## beryllium titanate (BeTiO$_{3}$) (R$\bar{3}$c, no. 167)
r²SCAN results
remark: the crystal is unstable
−ΔE$_{rxn}$ with H2O(s): 0.75 eV per molecule